triclinic WMoO$_{6}$ [P-1, No. 2]
functional: G0W0@r2SCAN
computed band gap by G0W0: 3.33 eV